DFT results

Within HSE06, MnFe5PdNi3 [P4mm] is found to have a density of states N(E) averaged over approximately E_F ± 0.4 eV of 0.379 states/eV per atom, a spin polarization near the Fermi level of -41.71 % and a maximum local spin moment of 3.920 Bohr magnetons.

Within PBEsol, orthorhombic HfNiRu5Zn [Amm2, orthorhombic] is found to have a density of states N(E) averaged over approximately E_F ± 0.4 eV of 1.079 states/eV per atom, an arithmetic mean of the Voigt and Reuss shear moduli of 75.64 GPa, an isotropic Young's modulus in the Voigt–Reuss–Hill (VRH) scheme of 205.5 GPa, a highest Γ-point phonon frequency of the simulation cell of 249.2 cm^-1, an energy of mixing ΔE_mix (reference states: HfNi6Zn and HfRu6Zn, both in space group P-6m2) of 17.24 meV atom⁻¹ and a Poisson's ratio ν_H in the Hill approximation of 0.358.

Substitutional Mn on the Mg site (next to 12 Mg) in cubic Mg7Sb [Fm-3m, cubic] (1-in-28 replacement) was studied in HSE06, where its density of states N(E) averaged over approximately E_F ± 0.4 eV equals 0.313 states/eV per atom, its spin polarization near the Fermi level equals -5.21 %, its net μ_spin per cell equals 4.233 Bohr magnetons and its maximum local spin moment equals 4.390 Bohr magnetons.

Substitutional Ca on the Zr site in scheelite zirconium germanate (1-in-4 replacement) was studied in MS1, where its net μ_spin per cell equals 2 Bohr magnetons and its maximum local spin moment equals 0.233 Bohr magnetons.

triclinic W4Mo4CoNi [P1, triclinic] was studied in PBEsol, where its average volume per atom equals 14.7 Å3/atom.

Within PBEsol+DMFT, Cu substituting for Co in Heusler NbCo2Al [Fm-3m] (25% Cu) is found to have a largest lasting magnetic moment of any d shell in the paramagnetic regime of 0.853 Bohr magnetons and a largest instantaneous d-shell magnetic moment of 1.722 Bohr magnetons.

A neutral Mo-on-Nb antisite (next to 6 Se) in NbMoSSe3 [Pmm2] (24-atom cell) was studied in LDA, where its density of states N(E) averaged over approximately E_F ± 0.4 eV equals 0.475 states/eV per atom.

Within r2SCAN, a (100)-oriented orthorhombic In3PAs2 surface [Imm2, orthorhombic] (d_slab = 6.4 Å) is found to have a mean nearest-neighbor separation of 2.576 angstrom, a slab thickness between the outermost nuclei of 4.809 angstrom and a smallest interatomic separation of 2.519 angstrom.

V3PO7 [R3m] was studied in PBEsol (remark: without LO-TO splitting), where its ω_max(Γ) equals 1071 cm^-1.

A neutral Te monovacancy (site 5 of 5) in triclinic Zr2Pd3Te10 [P-1, triclinic] (30 atoms/cell) was studied in r²SCAN+D3(BJ) (remark: doubtful: the average over energy may be far from the value at the Fermi level itself, and can even change the other way), where its density of states N(E) averaged over approximately E_F ± 0.4 eV equals 0.428 states/eV per atom.

Within r2SCAN, a (010)-oriented orthorhombic HfPtSi2 surface [Pmn21, orthorhombic] (d_slab = 5.7 Å) is found to have a work function of 4.60 eV.

Within MS1, substitutional As on the Bi site (site 1 of 3) in monoclinic Bi3SbSe3Te3 [Cm, monoclinic] (1-in-12 replacement) is found to have a theoretical widest DOS gap near the Fermi level E_F of 0.341 eV and a theoretical HOMO-LUMO gap of 0.341 eV.